First-principles data

Calculations on La$_{4}$O$_{3}$ (I4/mmm) ((001) biaxial strain, ε = -0.5%) with DFT-r2SCAN yield a near-Fermi-level density of states (DOS, window half-width ≈ 0.2 eV) of 0.630 states/eV per atom, a strain energy of 0.511 meV/atom and a half-trace of the in-plane stress tensor (compression negative) of -0.962 GPa.

With DFT-PBEsol, we obtain for PbHg3SSe3 (P3m1) (-4.5% biaxial strain in the (0001) plane) a strain energy of 27.84 meV/atom and a half-trace of the in-plane stress tensor (compression negative) of -3.352 GPa.

With r2SCAN+rVV10, we obtain for C14H12CoN2O10 (P-1) (at 8 GPa) a longest Co bond length in the first coordination shell of 1.890 Å and a dilatation ΔV/V of -20.46 %.

Calculations on Sc$_{2}$YAlN$_{4}$ (Cm) (lattice fixed to that of Sc$_{2}$InAlN$_{4}$) with HSEsol yield a computed minimum direct band gap of 2.252 eV.

With DFT-PBEsol, we obtain for Pd$_{4}$PtNi$_{5}$ (C2/m) a density ρ of 11.99 g/cm3, an average nearest-neighbour interatomic distance of 2.536 Å, an a-axis lattice constant of 13.30 Å, a cell length b of 3.750 Å, a lattice constant c of 5.190 Å and a cell angle beta (conventional cell) of 101.9 degrees.

Calculations on Sc$_{4}$NiPd$_{2}$Zn (R$\bar{3}$m) with DFT-HSE06 (remark: without LO-TO splitting) yield a highest phonon wavenumber at q = 0 (without LO–TO splitting) of 248 cm⁻¹.

Calculations on Ti$_{3}$Ag$_{2}$Al (P4/mmm) with r2SCAN+rVV10 yield a near-Fermi-level density of states (DOS, window half-width ≈ 0.2 eV) of 1.072 states/eV per atom.

With r2SCAN0, we obtain for In$_{3}$Ga$_{3}$PAs$_{5}$ (R3) (uniaxial [0001] strain of -0.5%) a computed minimum direct band gap of 1.435 eV.

Calculations on MoMnCrO$_{6}$ (P312) with DFT-PBEsol (remark: not the ground state; doubtful) yield a formation enthalpy of -1.93 eV per atom.

Calculations on KGaS2 (C2) with DFT-r2SCAN yield a direction-averaged hole mass m$_{h}$ (harmonic mean) of 1.920 m_e.

With v2-sregTM, we obtain for Sr$_{2}$AgAuBi$_{2}$ (P$\bar{4}$m2) (uniaxial [100] strain of -2%) a near-Fermi-level density of states (DOS, window half-width ≈ 0.2 eV) of 0.080 states/eV per atom.

Calculations on Pt$_{4}$Ni (I4/mmm) with DFT-HSE06 yield a computed band gap E$_{g}$ of 0.00 eV.